Computed values

With r2SCAN meta-GGA, we obtain for W solute at the bcc Mo Σ7 (321)[-111] STGB (solute coverage of 1.08 nm⁻²) (remark: this method missed its lab check; the solute's site lies off the boundary plane) a minimum segregation energy over all sites, relative to the most stable bulk Mo site (negative if bound) of 0.03 eV.